O2 adsorbed on chlorinated α-Al2O3(0001) bearing 5.1 terminal Cl and 5.1 bridging OH per nm², coverage 0.73 per nm², intact; HSE06-D3//r²SCAN+rVV10 (remark: not checked against measurements); E_ads (negative for stable adsorption): -0.07 eV
EtSH adsorbed on α-cristobalite SiO2(101) with 4.9 NH2 per nm², coverage 0.61 per nm², intact; RPBE-D3//r²SCAN+rVV10 (remark: not checked against measurements; the surface is metastable, as it has a lower form); E_ads (negative for stable adsorption): -0.56 eV